Computed values

Calculations on orthorhombic Cu₂MnCr₃S₈ (Pmna) with r2SCAN (remark: metallic, and in good metals electrons carry most of the heat) yield a K/μ of 2.31, a speed of sound (longitudinal) of 6.04 km/s, a S-wave velocity VS of 3.16 km/s, an average sound velocity of 3.54 km/s, a ΘD of 409 K and a minimum lattice contribution to the thermal conductivity of 1.0 W/mK.